Relaxed structures from a DFT study of these cases:
- H2O adsorbed on a full inhibitor layer of octylphosphonic acid (bound by OctPO3H2 → PC8H18O3* + ½ H2; 5.7 per nm²) on bare Ru(0001)
- the reaction C8H18O3P* + H2O → OctPO3H2 + OH* at a full inhibitor layer of octylphosphonic acid (bound by OctPO3H2 → PC8H18O3* + ½ H2; 5.7 per nm²) on bare Ru(0001)

They can include metastable forms and reference structures, such as a clean host or a free molecule. Learned potentials proposed many of the starting structures, and made any amorphous part.

A slab (C72H162O27P9Ru100), relaxed in r2SCAN+rVV10 with the first 50 atoms held:
370
Lattice="13.485 0 0 -6.7425 11.6784 0 0 0 37.5" pbc="T T F"
Ru 0 1.557 6
Ru 2.697 1.557 6
Ru 5.394 1.557 6
Ru 8.091 1.557 6
Ru 10.788 1.557 6
Ru -1.349 3.893 6
Ru 1.348 3.893 6
Ru 4.045 3.893 6
Ru 6.742 3.893 6
Ru 9.439 3.893 6
Ru -2.697 6.229 6
Ru 0 6.229 6
Ru 2.697 6.229 6
Ru 5.394 6.229 6
Ru 8.091 6.229 6
Ru -4.046 8.564 6
Ru -1.349 8.564 6
Ru 1.348 8.564 6
Ru 4.045 8.564 6
Ru 6.742 8.564 6
Ru -5.394 10.9 6
Ru -2.697 10.9 6
Ru 0 10.9 6
Ru 2.697 10.9 6
Ru 5.394 10.9 6
Ru 1.348 0.779 8.126
Ru 4.045 0.779 8.126
Ru 6.742 0.779 8.126
Ru 9.439 0.779 8.126
Ru 12.136 0.779 8.126
Ru 0 3.114 8.126
Ru 2.697 3.114 8.126
Ru 5.394 3.114 8.126
Ru 8.091 3.114 8.126
Ru 10.788 3.114 8.126
Ru -1.349 5.45 8.126
Ru 1.348 5.45 8.126
Ru 4.045 5.45 8.126
Ru 6.742 5.45 8.126
Ru 9.439 5.45 8.126
Ru -2.697 7.786 8.126
Ru 0 7.786 8.126
Ru 2.697 7.786 8.126
Ru 5.394 7.786 8.126
Ru 8.091 7.786 8.126
Ru -4.046 10.121 8.126
Ru -1.349 10.121 8.126
Ru 1.348 10.121 8.126
Ru 4.045 10.121 8.126
Ru 6.742 10.121 8.126
Ru 2.701 1.551 10.233
Ru 8.104 1.554 10.247
Ru -1.355 3.9 10.249
Ru 1.35 3.895 10.231
Ru 4.055 3.902 10.247
Ru -5.395 10.896 10.248
Ru -0.001 10.887 10.246
Ru -0.002 1.554 10.251
Ru 5.395 1.557 10.251
Ru 10.786 1.56 10.261
Ru 6.746 3.897 10.263
Ru 9.439 3.902 10.263
Ru -2.698 6.237 10.28
Ru -0.006 6.229 10.253
Ru 2.703 6.225 10.265
Ru 5.4 6.232 10.282
Ru 8.095 6.233 10.28
Ru -4.046 8.557 10.275
Ru -1.362 8.557 10.272
Ru 1.347 8.557 10.254
Ru 4.054 8.556 10.273
Ru 6.743 8.552 10.268
Ru -2.696 10.897 10.256
Ru 2.703 10.9 10.254
Ru 5.395 10.896 10.253
Ru 2.697 3.106 12.233
Ru 1.363 0.783 12.268
Ru 4.053 0.791 12.284
Ru 6.761 0.773 12.258
Ru 9.447 0.772 12.31
Ru 12.135 0.782 12.294
Ru 0.011 3.13 12.266
Ru 5.393 3.104 12.279
Ru 8.103 3.088 12.275
Ru 10.81 3.138 12.291
Ru 1.325 5.433 12.266
Ru 4.049 5.449 12.308
Ru 6.754 5.446 12.326
Ru -1.345 5.455 12.272
Ru 9.45 5.456 12.334
Ru -0.005 7.782 12.295
Ru 2.695 7.77 12.3
Ru 5.414 7.78 12.343
Ru 8.087 7.783 12.298
Ru -4.048 10.133 12.288
Ru -1.344 10.125 12.288
Ru 1.355 10.103 12.267
Ru 4.059 10.119 12.292
Ru 6.743 10.119 12.275
Ru -2.723 7.788 12.359
O 2.708 3.082 14.277
O 1.461 10.058 14.298
O 6.781 10.226 14.331
O 9.43 0.62 14.418
O 1.388 0.755 14.4
O 4.184 0.828 14.41
O 12.116 0.896 14.406
O 8.116 3.006 14.375
O 11.051 3.263 14.396
O 1.143 5.391 14.358
O 0.116 7.714 14.435
O 3.985 10.128 14.445
O -1.289 10.291 14.363
O 6.736 0.74 14.475
O 0.039 2.982 14.532
O 6.866 5.134 14.543
O 3.949 5.341 14.523
O 9.364 5.294 14.524
H 0.772 2.312 14.636
H 5.902 4.029 14.624
O 5.218 8.033 14.642
O -4.181 10.285 14.559
H 7.022 1.654 14.731
O 5.225 3.252 14.65
H 3.282 6.726 14.747
O 2.586 7.46 14.701
O -3.169 8.066 14.668
H 4.662 8.937 14.656
H -3.963 9.288 14.728
P 2.658 10.837 14.847
P 5.354 0.018 14.903
P 12.103 2.315 14.917
P -5.554 11.016 14.906
P 3.777 3.888 14.952
P 8.198 4.418 14.958
P 1.17 6.763 14.98
H -3.009 5.721 15.468
H -0.63 8.377 15.505
H 6.106 5.738 15.698
O 7.542 7.995 15.79
P 6.087 7.789 15.948
P -2.585 7.742 16.023
O -2.374 6.193 16.121
O -1.225 8.421 16.336
O 5.733 6.329 16.419
C 2.37 10.678 16.622
H 6.512 11.203 16.646
C 11.981 2.263 16.704
C 3.36 3.629 16.683
H 2.268 3.731 16.674
C 8.182 4.088 16.735
C 0.985 6.475 16.748
H 1.277 10.696 16.69
C -5.89 11.04 16.666
C -1.408 11.558 16.694
H 3.535 2.556 16.831
H 8.865 3.237 16.847
H -0.055 6.151 16.847
H 10.916 2.074 16.853
H 7.178 3.68 16.916
H 1.593 5.588 16.938
H 2.657 9.653 16.863
H -0.896 10.62 16.922
H -2.463 11.374 16.922
H 12.493 1.359 17.039
H -5.754 10.014 17.011
H 5.264 9.752 17.098
H -1.466 4.385 17.156
H -3.693 9.435 17.154
H 1.33 1.383 17.285
H 5.472 1.972 17.288
H 4.242 8.334 17.286
C 5.28 8.679 17.289
H 9.38 0.982 17.401
H -4.511 7.913 17.426
C -3.53 8.381 17.407
H 6.957 1.064 17.495
H 7.988 6.092 17.512
H 0.832 8.49 17.533
C 1.467 0.355 17.64
C 5.867 0.996 17.588
C -1.085 3.449 17.57
H 0.009 3.531 17.594
H 3.803 5.518 17.617
C 2.942 11.637 17.647
H 4.036 11.623 17.63
H 2.547 0.205 17.734
C 3.954 4.453 17.811
C 8.498 5.162 17.77
H 9.571 5.37 17.764
C 1.307 7.542 17.789
H 2.388 7.717 17.817
H 5.041 4.325 17.857
C 5.94 8.334 18.625
H -1.777 8.669 18.64
H 6.986 8.662 18.614
H 5.963 7.244 18.739
C -2.798 8.289 18.745
H 13.198 0.287 18.875
H 10.753 3.213 18.916
C 0.797 0.152 18.997
C 5.47 0.689 19.03
C -1.635 3.221 18.977
H -2.712 7.238 19.047
H 1.346 11.292 19.04
C 2.444 11.271 19.039
H 4.373 0.673 19.085
H 2.237 4.148 19.065
C 3.33 4.075 19.145
H -0.249 6.906 19.111
H 6.97 4.61 19.172
C 8.064 4.708 19.159
C 0.83 7.092 19.164
H 2.716 10.23 19.244
H 12.129 2.21 19.301
H -5.817 10.78 19.288
H -0.957 11.342 19.271
H 3.538 3.02 19.367
H 8.455 3.7 19.357
H 1.288 6.126 19.409
H -3.54 10.137 19.55
H 5.197 10.037 19.721
H -1.541 5.214 19.809
H 4.183 8.609 19.823
C 5.228 8.944 19.821
C -3.506 9.078 19.838
H 1.096 2.088 19.91
H 5.708 2.662 19.875
H -4.549 8.748 19.917
H 9.434 1.517 19.99
C 1.276 1.03 20.139
C 5.995 1.629 20.104
H 7.091 1.615 20.115
C -1.215 4.198 20.064
H -0.119 4.239 20.131
H 3.571 5.996 20.086
H 8.146 6.657 20.069
H 0.627 9.038 20.072
H 10.801 0.44 20.187
C 9.703 0.468 20.17
H 2.363 0.923 20.259
C 3.807 4.944 20.299
C 8.497 5.639 20.281
H 9.593 5.692 20.31
C 1.11 8.075 20.291
H 2.186 8.285 20.343
H 4.902 4.891 20.37
C 5.871 8.574 21.149
H 6.922 8.892 21.145
H -1.794 9.285 21.125
C -2.836 8.945 21.197
H 12.985 0.765 21.32
H 10.593 3.774 21.341
H 5.885 7.48 21.256
C 0.586 0.651 21.443
H 4.354 1.274 21.441
C -1.796 3.785 21.412
H 8.067 0.043 21.5
C 9.164 0.018 21.52
C 5.452 1.237 21.474
H 2.097 4.574 21.547
H -2.793 7.883 21.473
H -1.506 2.747 21.615
C 3.192 4.541 21.631
H 6.878 5.185 21.618
C 7.976 5.197 21.641
H -0.439 7.35 21.584
C 0.635 7.557 21.64
H -5.99 11.262 21.633
H 5.704 0.185 21.671
H 2.689 10.644 21.674
H 3.441 3.493 21.843
H 8.278 4.156 21.826
H 1.114 6.591 21.842
H -3.561 10.786 22.046
H 5.133 10.283 22.225
H 4.114 8.862 22.348
C 5.161 9.192 22.344
H -4.596 9.4 22.342
C -3.546 9.718 22.299
H 5.695 3.144 22.449
H -1.701 5.685 22.434
H 0.842 2.514 22.502
H 9.403 1.893 22.563
C 5.94 2.091 22.634
C -1.381 4.647 22.595
H 3.371 6.459 22.595
H 8.15 7.11 22.614
H 0.432 9.472 22.611
C 9.663 0.835 22.702
H 10.761 0.801 22.731
C 1.041 1.445 22.657
H 7.034 2.043 22.694
H -0.285 4.681 22.662
H 2.131 1.354 22.763
C 3.637 5.412 22.796
C 8.44 6.068 22.799
H 9.537 6.062 22.843
C 0.903 8.499 22.805
H 4.733 5.391 22.87
H 1.98 8.7 22.878
H -1.867 9.86 23.636
C 5.797 8.85 23.682
H 6.847 9.171 23.677
C -2.914 9.53 23.669
H 12.768 1.077 23.829
H 10.438 4.126 23.846
H 5.813 7.76 23.813
C 0.369 0.981 23.941
H 4.241 1.732 23.894
C -1.952 4.135 23.911
H -2.888 8.458 23.91
C 9.11 0.339 24.031
H 8.014 0.382 24.003
C 5.334 1.655 23.962
H -1.656 3.089 24.044
H 1.94 4.993 24.042
H -0.672 7.75 24.046
H 5.547 0.59 24.123
C 3.034 4.982 24.126
H 6.782 5.648 24.095
C 7.878 5.617 24.14
C 0.401 7.946 24.131
H 2.619 10.958 24.145
H -6.181 11.589 24.076
H 3.307 3.939 24.325
H 8.136 4.564 24.305
H 0.869 6.973 24.313
H -3.707 11.334 24.517
H 5.042 10.575 24.711
H -4.68 9.91 24.822
C -3.646 10.271 24.778
H 4.037 9.151 24.869
C 5.08 9.491 24.862
H 5.623 3.529 25.013
H -1.828 5.99 25.03
H 9.372 2.182 25.148
C 5.833 2.465 25.15
H 0.635 2.817 25.062
C -1.516 4.947 25.121
H 3.195 6.907 25.11
H 0.214 9.854 25.145
C 9.625 1.121 25.23
C 0.83 1.747 25.172
H -0.427 4.947 25.223
H 8.12 7.514 25.159
H 10.715 1.054 25.304
H 1.906 1.626 25.328
H 6.914 2.357 25.269
C 3.475 5.864 25.285
C 8.37 6.46 25.307
C 0.662 8.87 25.311
H 4.562 5.834 25.407
H 9.456 6.389 25.406
H 1.734 9.024 25.463
H -1.939 4.55 26.046
H 0.322 1.406 26.076
H 5.361 2.148 26.082
C -2.989 10.11 26.14
H -1.975 10.518 26.136
H 9.204 0.748 26.166
H 3.026 5.552 26.23
H 0.248 8.467 26.238
C 5.729 9.18 26.203
H 6.759 9.546 26.232
H 7.928 6.143 26.253
H 5.758 8.103 26.383
H -2.917 9.055 26.416
H -3.552 10.623 26.922
H 5.188 9.644 27.029

A slab (C72H164O28P9Ru100), relaxed in r2SCAN+rVV10 with the first 50 atoms held:
373
Lattice="13.485 0 0 -6.7425 11.6784 0 0 0 37.5" pbc="T T F"
Ru 0 1.557 6
Ru 2.697 1.557 6
Ru 5.394 1.557 6
Ru 8.091 1.557 6
Ru 10.788 1.557 6
Ru -1.349 3.893 6
Ru 1.348 3.893 6
Ru 4.045 3.893 6
Ru 6.742 3.893 6
Ru 9.439 3.893 6
Ru -2.697 6.229 6
Ru 0 6.229 6
Ru 2.697 6.229 6
Ru 5.394 6.229 6
Ru 8.091 6.229 6
Ru -4.046 8.564 6
Ru -1.349 8.564 6
Ru 1.348 8.564 6
Ru 4.045 8.564 6
Ru 6.742 8.564 6
Ru -5.394 10.9 6
Ru -2.697 10.9 6
Ru 0 10.9 6
Ru 2.697 10.9 6
Ru 5.394 10.9 6
Ru 1.348 0.779 8.126
Ru 4.045 0.779 8.126
Ru 6.742 0.779 8.126
Ru 9.439 0.779 8.126
Ru 12.136 0.779 8.126
Ru 0 3.114 8.126
Ru 2.697 3.114 8.126
Ru 5.394 3.114 8.126
Ru 8.091 3.114 8.126
Ru 10.788 3.114 8.126
Ru -1.349 5.45 8.126
Ru 1.348 5.45 8.126
Ru 4.045 5.45 8.126
Ru 6.742 5.45 8.126
Ru 9.439 5.45 8.126
Ru -2.697 7.786 8.126
Ru 0 7.786 8.126
Ru 2.697 7.786 8.126
Ru 5.394 7.786 8.126
Ru 8.091 7.786 8.126
Ru -4.046 10.121 8.126
Ru -1.349 10.121 8.126
Ru 1.348 10.121 8.126
Ru 4.045 10.121 8.126
Ru 6.742 10.121 8.126
Ru 2.697 1.553 10.243
Ru 8.104 1.554 10.248
Ru 1.349 3.895 10.234
Ru -0.002 10.889 10.246
Ru -0.001 1.551 10.256
Ru 5.392 1.561 10.256
Ru 10.787 1.559 10.264
Ru -1.355 3.9 10.252
Ru 4.051 3.901 10.254
Ru 6.746 3.894 10.261
Ru 9.441 3.9 10.264
Ru -2.697 6.234 10.274
Ru -0.006 6.23 10.253
Ru 2.702 6.224 10.268
Ru 5.394 6.223 10.269
Ru 8.095 6.227 10.268
Ru -4.041 8.56 10.262
Ru -1.361 8.56 10.266
Ru 1.347 8.559 10.253
Ru 4.049 8.562 10.271
Ru 6.742 8.556 10.251
Ru -5.392 10.898 10.251
Ru -2.697 10.901 10.259
Ru 2.707 10.898 10.261
Ru 5.392 10.894 10.261
Ru 2.696 3.118 12.247
Ru 1.356 0.774 12.284
Ru 4.049 0.798 12.294
Ru 6.758 0.776 12.261
Ru 9.446 0.777 12.311
Ru 12.134 0.776 12.296
Ru 0.008 3.126 12.27
Ru 5.39 3.116 12.288
Ru 8.094 3.098 12.273
Ru 10.807 3.136 12.302
Ru 1.32 5.438 12.266
Ru 6.752 5.443 12.314
Ru -1.35 5.461 12.273
Ru 4.05 5.455 12.318
Ru 9.449 5.459 12.338
Ru -2.719 7.778 12.329
Ru -0.017 7.788 12.297
Ru 2.695 7.775 12.299
Ru 5.42 7.771 12.298
Ru 8.108 7.786 12.264
Ru -4.039 10.124 12.294
Ru -1.35 10.126 12.288
Ru 1.351 10.109 12.268
Ru 4.063 10.104 12.325
Ru 6.753 10.108 12.275
O 2.709 3.142 14.295
O 8.016 3.077 14.346
O 1.124 5.431 14.346
O 1.424 10.105 14.286
O 1.339 0.694 14.425
O 9.411 0.657 14.401
O 4.177 0.851 14.427
O 12.12 0.87 14.394
O 11.035 3.227 14.417
O 5.721 7.718 14.442
O 6.857 10.077 14.373
O -1.311 10.297 14.354
O 6.719 0.756 14.487
O 0.024 2.987 14.521
O 9.339 5.294 14.535
O 0.068 7.745 14.457
O 3.935 10.122 14.485
O -4.13 10.266 14.543
O 6.831 5.265 14.608
O 2.553 7.52 14.618
H 6.247 8.536 14.629
H 6.962 1.687 14.725
H 0.783 2.364 14.657
O 5.238 3.318 14.663
H 5.873 4.141 14.672
O 3.953 5.386 14.708
H 3.24 6.796 14.703
H 6.29 6.943 14.657
H -3.858 9.242 14.794
P 5.34 0.021 14.91
P 12.101 2.286 14.922
O -3.396 8.027 14.908
P -5.502 10.949 14.937
P 2.626 10.875 14.851
P 3.784 3.896 15.022
P 8.13 4.475 14.973
P 1.15 6.807 14.964
H -3.043 5.657 15.479
H -0.745 8.319 15.538
H 4.625 9.567 15.703
H 4.655 6.467 16.099
O -2.412 6.105 16.161
P -2.674 7.646 16.186
O -1.317 8.365 16.388
C 2.28 10.745 16.618
C 12.044 2.186 16.708
H 3.506 2.371 16.71
H 8.881 3.172 16.712
C 3.382 3.462 16.725
C 8.156 3.996 16.715
C 1.056 6.484 16.73
O 4.92 9.422 16.679
C -5.81 10.875 16.693
H 1.198 10.888 16.669
H 6.588 11.005 16.722
C -1.413 11.466 16.689
H 7.177 3.514 16.848
H 2.298 3.617 16.767
H 0.062 6.038 16.849
H 2.451 9.69 16.835
H -0.892 10.516 16.823
H 10.991 1.975 16.905
H 1.772 5.665 16.863
O 4.486 6.921 16.948
H 7.803 9.817 16.948
H -2.463 11.235 16.899
H 12.582 1.271 16.975
O 6.899 7.795 17.04
H -1.485 4.263 17.337
P 5.477 8.112 17.307
H 0.094 3.502 17.488
H 6.923 0.973 17.554
H 9.391 0.964 17.573
H 1.358 1.142 17.564
H 5.355 1.758 17.628
C -0.983 3.331 17.609
H -3.625 9.228 17.598
H 4.044 11.562 17.551
C 5.854 0.789 17.711
H 8.951 7.729 17.688
H 2.333 7.892 17.724
C -3.522 8.139 17.682
H 0.638 8.382 17.694
C 2.961 11.596 17.677
C 1.564 0.082 17.757
H 9.475 5.254 17.85
H 7.803 5.814 17.842
C 1.308 7.528 17.809
H -4.089 11.66 17.779
H 5.131 3.958 17.912
C 4.041 4.081 17.947
C 8.434 4.921 17.89
H 3.865 5.156 17.963
H -1.702 8.148 18.849
C -1.304 2.932 19.048
C -2.734 7.798 18.95
C 5.096 8.389 19.037
C 5.617 0.186 19.096
H 11.093 2.81 19.135
H 8.65 3.165 19.119
H -2.683 6.708 19.066
H 2.897 10.032 19.124
H -0.691 10.854 19.109
C 2.604 11.084 19.067
C -5.757 11.329 19.104
H 6.637 11.459 19.071
H 4.537 0.033 19.221
H -0.888 1.931 19.225
H 2.389 3.541 19.204
C 3.485 3.469 19.226
C 8.187 4.159 19.191
H 0.088 6.464 19.219
C 1.101 6.882 19.176
H 4.022 8.214 19.153
H 5.258 9.456 19.223
H -5.596 10.248 19.21
H 1.514 11.089 19.19
H 3.708 2.394 19.262
H 7.109 3.971 19.294
H 1.781 6.023 19.267
H 5.775 6.495 19.842
H 6.939 7.803 19.966
H 11.076 0.205 20.077
H 0.255 4.006 20.097
H -1.295 4.83 20.093
C 5.873 7.567 20.052
H -3.336 9.507 20.114
C 9.988 0.157 20.224
H 7.226 1.089 20.222
H 9.643 1.201 20.233
C -0.828 3.84 20.174
C -3.343 8.412 20.206
C 1.532 0.346 20.34
C 6.139 0.958 20.297
H 1.305 1.42 20.308
H 5.713 1.967 20.315
H -4.397 8.118 20.287
H 2.304 8.257 20.325
H 0.599 8.641 20.322
H 2.627 0.269 20.356
H 9.795 4.92 20.401
C 1.308 7.802 20.369
C 4.001 4.145 20.488
H 5.099 4.113 20.503
C 8.7 4.842 20.451
H 3.736 5.211 20.463
H 8.321 5.87 20.504
H -1.546 8.283 21.381
C -1.161 3.214 21.524
H 4.324 7.571 21.542
C 5.374 7.885 21.454
C -2.603 8 21.472
H 4.7 0.104 21.641
C 5.79 0.23 21.591
H -0.701 2.217 21.569
H 8.611 3.035 21.614
H 11.241 3.037 21.576
H -2.619 6.905 21.555
H 5.372 8.977 21.582
H 3.355 10.165 21.564
H -5.558 10.33 21.612
H -0.541 10.889 21.551
C 2.943 11.182 21.566
C -5.775 11.408 21.614
H 6.614 11.492 21.599
H 2.362 3.562 21.749
C 8.302 4.085 21.712
H 1.841 6.207 21.702
C 1.156 7.067 21.693
H 1.857 11.058 21.672
H 3.712 2.448 21.778
C 3.46 3.517 21.763
H 7.205 4.061 21.782
H 0.148 6.641 21.759
H 6.165 6.177 22.506
H 7.232 7.57 22.472
C 6.181 7.272 22.581
H 11.307 0.402 22.672
C -0.729 4.006 22.75
H 0.348 4.215 22.702
C -3.175 8.605 22.747
H -3.091 9.699 22.706
C 10.223 0.257 22.775
H 7.361 1.012 22.842
H 9.792 1.267 22.801
H -1.222 4.988 22.753
H -4.249 8.384 22.806
C 1.503 0.343 22.898
H 2.599 0.274 22.908
C 6.269 0.912 22.863
H 1.274 1.417 22.919
H 5.875 1.936 22.903
C 1.427 7.928 22.917
H 2.435 8.356 22.851
H 0.741 8.788 22.922
C 3.976 4.176 23.034
H 9.971 4.61 22.965
C 8.875 4.655 23.002
H 3.728 5.246 23.018
H 5.073 4.125 23.052
H 8.618 5.718 23.086
C 5.676 7.71 23.948
H -1.411 8.274 23.932
H -0.544 2.299 24.038
C -1.05 3.273 24.046
H -2.606 6.994 24.05
C -2.49 8.086 24.004
H 5.678 8.808 23.989
H 4.753 0.067 24.123
C 5.847 0.159 24.118
H 8.583 2.843 24.119
H 11.364 3.044 24.071
H 4.627 7.404 24.066
H 3.659 10.232 24.066
H -5.537 10.287 24.127
H -0.511 10.81 24.067
C 3.186 11.22 24.088
C -5.796 11.353 24.148
H 6.593 11.396 24.118
C 8.375 3.914 24.236
H 1.961 6.293 24.201
C 1.29 7.16 24.225
H 2.107 11.03 24.156
H 3.685 2.478 24.317
C 3.422 3.543 24.303
H 2.327 3.579 24.269
H 7.281 3.996 24.28
H 0.277 6.748 24.297
H 7.557 7.414 24.931
H 6.446 6.07 25.105
C 6.5 7.166 25.101
C 10.395 0.306 25.319
H 11.475 0.476 25.294
C -0.658 4.045 25.298
H 0.417 4.245 25.32
H -1.167 5.013 25.338
H -4.106 8.58 25.337
C -3.017 8.7 25.295
H -2.833 9.78 25.281
C 1.452 0.303 25.439
C 6.312 0.822 25.407
H 7.402 0.889 25.443
H 9.915 1.287 25.381
H 2.619 8.383 25.428
H 2.543 0.254 25.495
H 1.169 1.358 25.5
H 5.918 1.839 25.485
H 10.066 4.263 25.547
C 8.984 4.415 25.537
C 1.591 8.01 25.451
H 0.931 8.881 25.495
C 3.924 4.217 25.572
H 5.013 4.157 25.643
H 3.655 5.278 25.587
H 8.802 5.484 25.67
H -0.915 3.496 26.206
H 3.42 11.442 26.238
H 5.982 0.267 26.287
H -5.691 11.475 26.319
H 8.568 3.897 26.404
H 1.46 7.445 26.377
H 6.13 8.797 26.445
H 3.506 3.754 26.468
C 6.074 7.701 26.46
C -2.386 8.081 26.535
H -1.298 8.185 26.513
H -2.612 7.013 26.594
H 5.019 7.453 26.631
H 7.978 7.407 27.454
H -2.748 8.55 27.452
H 6.853 6.065 27.649
C 6.924 7.155 27.599
H 6.614 7.555 28.565
